{"compound": "La3ZnN3", "space_group": "P4/mmm", "method": "PBEsol", "remark": "without LO-TO splitting", "highest zone-center phonon frequency [cm-1]": 563}
{"compound": "CaLa2Hg3", "space_group": "P4/mmm", "method": "r2SCAN", "density [g/cm³]": 8.858, "mean distance to the nearest neighbour [Å]": 3.334, "lattice constant a [Å]": 3.847, "lattice constant c [Å]": 11.65, "mean distance from the Hg site to its 8 nearest neighbours [Å]": 3.342}
{"compound": "Zr3N4", "space_group": "R-3m", "system": "+1.6% biaxial strain in the (0001) plane", "method": "r2SCAN", "strain normal to the (0001) plane [%]": -1.471}
{"compound": "MgK2ZnF6", "space_group": "Fm-3m", "method": "PET-MAD-S 1.6 (machine-learned potential)", "volume [Å³/atom]": 12.9}
{"compound": "HfZrSn", "space_group": "I4mm", "method": "WC", "density of states within about 0.2 eV of the Fermi level [states/eV per atom]": 0.565, "mean Fermi velocity [10⁵ m/s]": 2.993}
{"compound": "Y2ZnNi3", "space_group": "R-3m", "method": "r2SCAN", "lowest optical phonon at the zone centre (negative if imaginary) [cm⁻¹]": 52.20}
{"compound": "Rb2LaYO4", "space_group": "P2/m", "method": "CAM-B3LYP", "volume [Å³/atom]": 18.6}
{"compound": "ordered Cs1.5Rb0.5CuP", "space_group": "Pm", "method": "rev-vdW-DF2", "volume [Å³/atom]": 32.4}
{"compound": "Al3P2Sb", "space_group": "I-4m2", "system": "+1% uniaxial strain along [001]", "method": "SCAN0", "theoretical band gap [eV]": 2.35}
{"compound": "SrLa", "space_group": "P-3m1", "system": "on the lattice of CaLa", "method": "r2SCAN-L", "density of states within about 0.2 eV of the Fermi level [states/eV per atom]": 1.333}
{"compound": "La5YAu4Zn2", "space_group": "I4mm", "method": "r2SCAN+SOC", "density of states within about 0.4 eV of the Fermi level [states/eV per atom]": 0.787}
{"compound": "La4Ga2Pb3Ge3", "space_group": "C2", "method": "r2SCAN+SOC", "density of states within about 0.4 eV of the Fermi level [states/eV per atom]": 0.452}
{"compound": "Ba3Sn2S7", "space_group": "I4/mmm", "method": "revTPSS", "remark": "doubtful: it includes the strain energy of another functional's geometry", "formation energy [eV/atom]": -1.35}
{"compound": "BaScCu2Ge2", "space_group": "P-3m1", "method": "OFR2", "remark": "doubtful: it includes the strain energy of another functional's geometry", "formation energy [eV/atom]": -0.59}
{"compound": "ordered Sn3Te0.5Se1.5", "space_group": "Amm2", "method": "r2SCAN+rVV10", "lowest optical phonon at the zone centre (negative if imaginary) [cm⁻¹]": -45.58}
{"compound": "ordered Ge0.2Si0.8", "space_group": "I-4m2", "system": "at 1 GPa", "method": "HSE06", "change in volume [%]": -1.043}